First-principles data

r²SCAN predicts that Gd3Al2 in P42/mnm has a net magnetic moment μ of 4.95 μB per atom. Measurements on Gd3Al2 (phase not stated) find a saturation moment per atom of 4.29 μB (polycrystal). r²SCAN predicts that AcMgGa2 in Pnma has a shear modulus μ of 40 GPa and a Young modulus of 97 GPa.